Simulation summary

loss of one O atom from adsorbed CF3CO to the Rh(100) surface, leaving CCF3* and O* | rev-vdW-DF2 | length of the breaking O-C bond in the transition state: 2.08 angstrom | magnitude of the TS imaginary frequency with the slab atoms held fixed: 334 cm-1 | Bader charge on the adsorbate in the transition state (net): -0.93 e | E_ZPE(TS) − E_ZPE(IS): -0.05 eV
hydroxylated m-HfO2(-111) surface (OH coverage: 2.3 nm⁻² terminal, 2.3 nm⁻² bridging), band of the bend of CH bonded to two C and Hf (mixed with the C-C stretch of CH bonded to two C and Hf; the 4th highest in wavenumber of 6 such; 4 modes per cell) at the reacting site after the step O-H* + HfCp2Cl2 → O-Hf(C5H5)2Cl* + HCl, 1.3 nm² cell | r²SCAN+rVV10 (remark: the product may have lower forms) | relative contribution of the named vibration to the band: 61 %
amorphous ternary oxide containing indium and zinc in a mole ratio of 5 to 1, Zn atom (neighbours O at 1.96 and 1.97 Å; H at 1.64 Å; nearest metal Zn at 2.73 Å; 1.47 Å from the defect) at an O vacancy with one H 2.3 Å away (charge -1; as H on metal; the missing O was bonded to 1 In and 2 Zn; the metals nearest to the vacant site are Zn at 1.5 Å, Zn at 1.6 Å, In at 1.8 Å, In at 3.0 Å and In at 3.7 Å) | HSE06 on r²SCAN geometries (remark: such values missed their lab check; a learned potential made the glass; it may ionize in a larger cell; metals trap two of the electrons, and in HSE06 such forms are almost never as stable as charge +1) | ⁶⁷Zn quadrupole coupling C_Q (eQV_zz/h): 8.5 MHz | quadrupole asymmetry parameter η: 0.83
gallium phosphide, palladium substituting for gallium (Pd_Ga), net spin 1 μB at charge -2 and 0 μB at charge -3 | DFT-r2SCAN (remark: this method missed its lab check) | (2−/3−) defect level above the top of the valence band: 1.69 eV | (2−/3−) defect level below the bottom of the conduction band: 0.16 eV